{"formula": "Gd8Hf8O27", "sg": "P-4m2", "xc": "r²SCAN", "remark": "the magnetic order is undecided", "largest atomic moment [μB]": 6.86, "magnetisation [T]": 0.00, "lead of parallel spins over the best other order [meV per magnetic atom]": -3}
{"formula": "CsS2Ti", "sg": "Immm", "xc": "r²SCAN", "remark": "the magnetic order is undecided", "largest atomic moment [μB]": 0.71, "magnetisation [T]": 0.00, "lead of parallel spins over the best other order [meV per magnetic atom]": -0.9}
{"formula": "Co2Nb3Ni2Sn4V", "sg": "Cmm2", "xc": "r²SCAN", "largest atomic moment [μB]": 1.88, "magnetisation [T]": 0.11, "size of the spin polarisation at Fermi level [%]": 73, "lead of parallel spins over the best other order [meV per magnetic atom]": 13}
{"formula": "O15Ti8", "sg": "C2/m", "xc": "r²SCAN", "largest atomic moment [μB]": 0.26, "magnetisation [T]": 0.00, "lead of parallel spins over the best other order [meV per magnetic atom]": -21}
{"formula": "cubic perovskite AgF3Ni", "xc": "r²SCAN", "largest atomic moment [μB]": 1.68, "magnetisation [T]": 0.00, "lead of parallel spins over the best other order [meV per magnetic atom]": -119}
{"formula": "CaNi3O6", "sg": "P63/m", "xc": "r²SCAN+U+rVV10", "largest atomic moment [μB]": 1.67, "magnetisation [T]": 0.00, "lead of parallel spins over the best other order [meV per magnetic atom]": -4}
{"formula": "Li3Ni3O7Ta", "sg": "R3", "xc": "r²SCAN+U+rVV10", "largest atomic moment [μB]": 1.66, "magnetisation [T]": 0.00, "lead of parallel spins over the best other order [meV per magnetic atom]": -35}
{"formula": "Ba6CsO18Ru5", "sg": "P-3m1", "xc": "r²SCAN+rVV10", "remark": "the magnetic order is undecided", "largest atomic moment [μB]": 1.31, "magnetisation [T]": 0.00, "size of the spin polarisation at Fermi level [%]": 0.00, "lead of parallel spins over the best other order [meV per magnetic atom]": -24.7}
{"formula": "Ba3NiO4", "sg": "R-3", "xc": "r²SCAN+U", "largest atomic moment [μB]": 1.47, "magnetisation [T]": 0.00, "lead of parallel spins over the best other order [meV per magnetic atom]": -1}
{"formula": "LuSc22MoSe24S24", "sg": "P1", "xc": "r²SCAN", "remark": "the magnetic order is undecided", "largest atomic moment [μB]": 1.92, "magnetisation [T]": 0.02, "lead of parallel spins over the best other order [meV per magnetic atom]": 0.0}
{"formula": "CsN40Si20Ti2W8", "sg": "Pm", "xc": "r²SCAN", "remark": "the magnetic order is undecided", "largest atomic moment [μB]": 0.09, "magnetisation [T]": 0.01, "size of the spin polarisation at Fermi level [%]": 1}
{"formula": "NaPd4", "sg": "I4/m", "xc": "r²SCAN", "largest atomic moment [μB]": 0.25, "magnetisation [T]": 0.14, "size of the spin polarisation at Fermi level [%]": 60, "lead of parallel spins over the best other order [meV per magnetic atom]": 8}